First-principles data

Calculations on SrLa(BO3)2 [C2/c] with DFT (r2SCAN) yield a plasma frequency of 0.73 eV, a rms Fermi velocity of 1.32 ×10⁵ m/s, a resistivity times mean free path of 132 ×10⁻¹⁶ Ω m², a lowest plasma frequency of 0.11 eV, a highest plasma frequency of 1.22 eV and a resistivity times mean free path along best axis of 49.1 ×10⁻¹⁶ Ω m².